Computed values

Task: estimate the BEEF-vdW on rev-vdW-DF2 geometries result for an ordered monolayer of the phosphonic acid C10H6F17O3P (R-PO(OH)2 → RPO3H* + H*, R = 1H,1H,2H,2H-perfluorodecyl, H* on a surface anion) on adsorbate-free rutile-type TiO₂(110) (remark: not checked against measurements; sensitive to the slab's thickness; a small difference, which magnifies errors).
Answer: differential reaction energy per molecule from 2.09 to 2.61 molecules/nm² (negative = favorable) -2.4 eV and differential reaction energy per molecule from 2.61 to 3.49 molecules/nm² (negative = favorable) -1.2 eV

Q: What does rev-vdW-DF2 give for an ordered monolayer of the phosphonic acid C6H7O3P (R-PO(OH)2 → RPO3H* + ½ H2, R = phenyl) on bare Ir(111) (remark: not checked against measurements; a thicker slab probably binds a little more strongly; a small difference, which magnifies errors)?
A: The differential reaction energy per molecule from 3.93 to 4.49 molecules/nm² (negative = favorable) is -1.1 eV and the differential reaction energy per molecule from 4.49 to 5.24 molecules/nm² (negative = favorable) is -1.3 eV.

Q: What does rev-vdW-DF2 give for an ordered monolayer of the amine C10H6F17N (R-NH2 → RNH2*, R = 1H,1H,2H,2H-perfluorodecyl) on pristine Pt(111) (remark: not checked against measurements; a small difference, which magnifies errors)?
A: The differential reaction energy per molecule from 2.50 to 3.00 molecules/nm² (negative = favorable) is -1.1 eV and the differential reaction energy per molecule from 3.00 to 3.75 molecules/nm² (negative = favorable) is -1.3 eV.

Q: What does BEEF-vdW on rev-vdW-DF2 geometries give for an ordered monolayer of the phosphonic acid C12H27O3P (R-PO(OH)2 → RPO3H* + ½ H2, R = dodecyl) on pristine Co(0001) (remark: not checked against measurements; a small difference, which magnifies errors)?
A: The differential reaction energy per molecule from 3.81 to 4.76 molecules/nm² (negative = favorable) is -3.7 eV.

Q: What does rev-vdW-DF2 give for an ordered monolayer of the carboxylic acid C19H38O2 (R-COOH → RCOO* + H*, R = octadecyl, H* on a surface anion) on bare rutile SnO2(110) (remark: not checked against measurements; sensitive to the slab's thickness; a small difference, which magnifies errors; at one density or more, not every molecule is bonded to the surface; at one density or more, protons moved, so the layer isn't quite the equation's product)?
A: The differential reaction energy per molecule from 3.11 to 4.66 molecules/nm² (negative = favorable) is -2.3 eV.

Task: estimate the r2SCAN+rVV10 on rev-vdW-DF2 geometries result for an ordered monolayer of the thiol C11H25NS (R-SH → RS* + ½ H2, R = 11-aminoundecyl) on bare Cu(100) (remark: not checked against measurements; without the metal adatoms that real thiolates bind; a small difference, which magnifies errors).
Answer: differential reaction energy per molecule from 3.94 to 4.51 molecules/nm² (negative = favorable) -2.4 eV and differential reaction energy per molecule from 4.51 to 5.26 molecules/nm² (negative = favorable) -2.8 eV

Task: estimate the optB88-vdW on rev-vdW-DF2 geometries result for an ordered monolayer of the silanetriol C11H27NO3Si (O-H* + R-Si(OH)3 → O-Si(OH)2R* + H2O, R = 11-aminoundecyl) on β-Si3N4(0001) with 6.0 OH and 6.0 NH per nm² (remark: not checked against measurements; the silanes aren't cross-linked; the uncoated surface has a lower, rebuilt form; a small difference, which magnifies errors).
Answer: differential reaction energy per molecule from 2.00 to 4.00 molecules/nm² (negative = favorable) -1.6 eV

Q: What does rev-vdW-DF2 give for an ordered monolayer of the amine C8H19N (R-NH2 → RNH2*, R = octyl) on clean monoclinic ZrO₂(001) (remark: not checked against measurements; the surface may rebuild to a lower form; a small difference, which magnifies errors; at one density or more, includes a rearrangement of the surface)?
A: The differential reaction energy per molecule from 2.48 to 3.73 molecules/nm² (negative = favorable) is -1.8 eV.

Q: What does rev-vdW-DF2 give for an ordered monolayer of the thiol C7H8S (R-SH → RS* + H*, R = benzyl, H* on a surface anion) on bare α-Al2O3(0001) (remark: not checked against measurements; a small difference, which magnifies errors)?
A: The differential reaction energy per molecule from 2.56 to 3.41 molecules/nm² (negative = favorable) is -1.2 eV and the differential reaction energy per molecule from 3.41 to 5.11 molecules/nm² (negative = favorable) is -1.3 eV.

Q: What does BEEF-vdW on rev-vdW-DF2 geometries give for an ordered monolayer of the phosphonic acid C7H9O3P (R-PO(OH)2 → RPO3H* + H*, R = benzyl, H* on a surface anion) on clean monoclinic HfO₂(001) (remark: not checked against measurements; the surface may rebuild to a lower form; a small difference, which magnifies errors; at one density or more, includes a rearrangement of the surface; at one density or more, protons moved, so the layer isn't quite the equation's product)?
A: The differential reaction energy per molecule from 2.53 to 3.79 molecules/nm² (negative = favorable) is -2.0 eV.

Task: estimate the r2SCAN+rVV10 on rev-vdW-DF2 geometries result for an ordered monolayer of the phosphonic acid C8H19O3P (R-PO(OH)2 → RPO3H* + H*, R = octyl, H* on a surface anion) on bare MgO(100) (remark: not checked against measurements; a small difference, which magnifies errors; at one density or more, protons moved, so the layer isn't quite the equation's product; at one density or more, the molecules pull a cation off the surface, and may etch it).
Answer: differential reaction energy per molecule from 3.79 to 4.55 molecules/nm² (negative = favorable) -5.4 eV

Task: estimate the BEEF-vdW on rev-vdW-DF2 geometries result for an ordered monolayer of the amine C18H39N (R-NH2 → RNH2*, R = octadecyl) on bare Al(111) (remark: not checked against measurements; a thicker slab binds a little more weakly; a small difference, which magnifies errors).
Answer: differential reaction energy per molecule from 3.63 to 4.15 molecules/nm² (negative = favorable) -0.5 eV and differential reaction energy per molecule from 4.15 to 4.84 molecules/nm² (negative = favorable) -0.2 eV